Simulation summary

r2SCAN meta-GGA run on lead zirconium oxide (PbZrO₃) [No. 74], Ga substitutional on Pb (GaPb), 1 of 8 replaced finished: substitution energy = 1.79 eV
HSE06 hybrid DFT run on CoPt₂Ni, (100) slab, ~9 Å slab cut parallel to {110} of the tetragonal parent structure, with Pd occupying the outermost Pt sites finished: net moment = 1.02 μB/atom
r2SCAN meta-GGA run on Sr₃Ga₃Si₂SbO₁₄ [No. 150], Cd substitutional on Ga (CdGa), 16.7% Cd-doped finished: computed widest gap near the Fermi level = 3.523 eV, computed gap between filled and empty levels = 0.374 eV
DFT (PBEsol) run on Ru₂FeAl [No. 123], neutral Fe-on-Al antisite defect (FeAl), 32-site supercell finished: density of states within about 0.4 eV of the Fermi level = 0.757 states/eV per atom, spin polarisation near the Fermi level = 3.76 %, net spin moment of the cell = 26.3 μB, largest spin moment on one atom = 2.733 μB
MACE-MPA-0 (machine-learned potential) run on Pd₂Cu₇ [No. 162] finished: energy of formation = -0.05 eV/atom
SevenNet-0 (machine-learned potential) run on MgPb₄Se₅ [No. 12], neutral Se-on-Pb antisite defect (SePb) (site 1 of 2), 30-atom simulation cell, with respect to the elemental phases (remark: doubtful: this method may have relaxed the cell to another structure than the given one) finished: defect formation energy = 1.74 eV
TM run on Al2Te5 [Cmc21] (remark: doubtful: it includes the strain energy of another functional's geometry) finished: energy of formation = -0.30 eV/atom
HSE06 hybrid DFT run on zirconium orthogermanate (ZrGeO₄) [No. 125] finished: shear modulus (Hill average) = 89.81 GPa, Young's modulus (Hill average) = 239.9 GPa, Poisson's ratio (Hill average) = 0.335, longitudinal speed of sound in a polycrystal = 7.675 km/s, transverse speed of sound in a polycrystal = 3.819 km/s, elastic Debye temperature = 587.5 K
HSE06+D3(BJ) run on TaW₃S₂Se₆ [No. 6], Sb substitutional on Se (SbSe) (site 5 of 6), 1 of 12 replaced finished: substitution energy = 2.29 eV
DFT (PBEsol) run on Mg₅Pt₆Al [No. 71] finished: density of states within about 0.4 eV of the Fermi level = 0.227 states/eV per atom
optPBE-vdW run on CuAuO₂ [No. 194], (101̄0)-oriented surface, d_slab = 7.7 Å finished: net moment = 0.00 μB/atom
HSE06+D3(BJ) run on Hf₂TaS₂Se₄ [No. 156], neutral Se-on-S antisite defect (SeS) (next to 3 Ta), 36-atom simulation cell, with respect to the elemental phases (remark: doubtful: it includes the strain energy of another functional's geometry) finished: defect formation energy = 0.31 eV
r2SCAN meta-GGA run on SrAg₃Ga₂ [No. 12], (100)-oriented surface, d_slab = 14.8 Å finished: density of states within about 0.2 eV of the Fermi level = 0.387 states/eV per atom
HSE06 hybrid DFT run on FrScSe₂ [No. 194], (112̄0)-oriented surface, d_slab = 10.0 Å finished: mean distance to the nearest neighbour = 2.867 Å, distance between the film's outermost nuclei = 9.807 Å, shortest distance between two atoms = 2.562 Å
HISS+SOC run on PbCdSTe [No. 25] finished: computed widest gap near the Fermi level = 0.474 eV, computed gap between filled and empty levels = 0.474 eV
EAM (force field) run on TiTa [Cmmm], (010) surface, 8.0 Å film finished: surface energy = 1.28 J/m2
mBEEF run on YbCuBi [No. 36], Zn substitutional on Cu (ZnCu), 1 of 8 replaced (remark: doubtful) finished: density of states within about 0.4 eV of the Fermi level = 0.204 states/eV per atom
mBEEF run on Ti₃TaC₂N₂ [No. 166], neutral missing Ta atom (VTa), 32-atom simulation cell, with respect to the elemental phases (remark: doubtful: it includes the strain energy of another functional's geometry) finished: defect formation energy = 5.08 eV
r2SCAN meta-GGA run on LaB₂C [No. 166] finished: energy of formation = -0.56 eV/atom
r2SCAN meta-GGA run on RbFeS2 [Immm], Mg substituting for Fe, 1 in 8 finished: substitution energy = -0.14 eV
r2SCAN meta-GGA run on La₆InSn₂ [No. 189], (101̄0)-oriented surface, d_slab = 22.6 Å finished: density of states within about 0.2 eV of the Fermi level = 1.312 states/eV per atom
BEEF-vdW run on Zr₄FeAg, (110) slab, approx. thickness 9 Å, Ta instead of the outermost Zr finished: density of states within about 0.2 eV of the Fermi level = 1.182 states/eV per atom
DFT (PBEsol) run on Mg8Ag6Sn [R-3] finished: energy of formation = -0.15 eV/atom
HSE06 hybrid DFT run on CuSnSbSe3 [P21/m], (010) surface, 6.0 Å film finished: computed band gap = 1.25 eV